Computed values

- alpha-Al2O3 (R-3c), C on O's site next to a vacancy of O, charge -1, spin 1/2, about C1 symmetry, nucleus: O with 4 Al at 1.86 to 1.97 Å, 1.86 Å from the atom with the most spin: HSE06 net p spin on the atom (in its PAW sphere) 0.015 electrons
- baddeleyite (zirconium(IV) oxide), As_Zr, charge 0, spin 1/2, about C1 symmetry, nucleus: O with 1 As at 1.81 Å and 2 Zr at 2.16 to 2.21 Å, 1.81 Å from the atom with the most spin: HSE06 (remark: this charge is never the stable one) net p spin on the atom (in its PAW sphere) 0.110 electrons
- anatase titanium(IV) oxide (I4₁/amd), Cu_Ti, charge -1, spin 1, about D2d symmetry, nucleus: O with 2 Ti at 1.90 to 1.91 Å and 1 Cu at 1.99 Å, 1.99 Å from the atom with the most spin, mean of 2 alike: HSE06 net p spin on the atom (in its PAW sphere) 0.148 electrons
- monoclinic HfO2 (P21/c), Ru on Hf's site, charge -3, spin 1/2, about C1 symmetry, nucleus: O with 3 Hf at 2.04 to 2.15 Å, 3.13 Å from the atom with the most spin: HSE06 (remark: this charge is never the stable one) net p spin on the atom (in its PAW sphere) 0.009 electrons
- low quartz (silicon(IV) oxide), Cᵢ, charge +1, spin 1/2, about C1 symmetry, nucleus: O with 2 Si at 1.58 to 1.63 Å, 3.57 Å from the atom with the most spin: HSE06 (remark: a lower, rearranged state exists) net p spin on the atom (in its PAW sphere) 0.022 electrons
- β-trisilicon tetranitride, Sb_N, charge -3, spin 1/2, on the N site with 3 Si at a mean 1.74 Å, about C1 symmetry, nucleus: N with 3 Si at 1.75 to 1.82 Å, 2.75 Å from the atom with the most spin: HSE06 (remark: this charge is never the stable one) net p spin on the atom (in its PAW sphere) 0.052 electrons
- sinoite (disilicon dinitride oxide), V_Si, charge -3, spin 1/2, about C1 symmetry, nucleus: N with 2 Si at 1.63 Å, 3.0 Å from the atom with the most spin: HSE06 net p spin on the atom (in its PAW sphere) 0.022 electrons
- monoclinic ordered Hf₀.₅Zr₀.₅O₂ (Pc), Al_Zr, polar orthorhombic phase, Hf and Zr in alternate (001) planes, charge +1, spin 1, about C1 symmetry, nucleus: O with 1 Al at 1.95 Å, 1 Zr at 2.05 Å and 1 Hf at 2.19 Å, 2.4 Å from the atom with the most spin: HSE06 (remark: a lower, rearranged state exists) net p spin on the atom (in its PAW sphere) 0.139 electrons
- β-Ga2O3 (C2/m), Ge on Ga's site next to a vacancy of Ga, charge -1, spin 1/2, on the Ga site with 4 O at a mean 1.84 Å and the Ga site with 4 O at a mean 1.84 Å, about Cs symmetry, nucleus: O with 4 Ga at 1.87 to 2.12 Å, 2.56 Å from the atom with the most spin, mean of 2 alike: HSE06 (remark: this charge is never the stable one) net p spin on the atom (in its PAW sphere) 0.036 electrons
- wurtzite AlN (P63mc), N on Al's site, charge +3, spin 1/2, about Cs symmetry, nucleus: N with 3 N at 1.31 to 1.38 Å, part of the defect, 2.82 Å from the atom with the most spin: HSE06 net p spin on the atom (in its PAW sphere) 0.003 electrons
- monoclinic indium gallium zinc oxide (InGaZnO₄) (P2/m), Re_Ga, Ga and Zn ordered in rows, charge +3, spin 1/2, about Cs symmetry, nucleus: O with 1 Re at 1.87 Å and 3 In at 2.34 to 2.38 Å, 1.87 Å from the atom with the most spin: HSE06 net p spin on the atom (in its PAW sphere) 0.052 electrons
- zinc monoxide (ZnO), Sn_Zn, charge +1, spin 1/2, about C3v symmetry, nucleus: O with 4 Zn at 1.96 to 1.99 Å, 3.79 Å from the atom with the most spin, mean of 9 alike: HSE06 (remark: probably depends on the cell's size) net p spin on the atom (in its PAW sphere) 0.003 electrons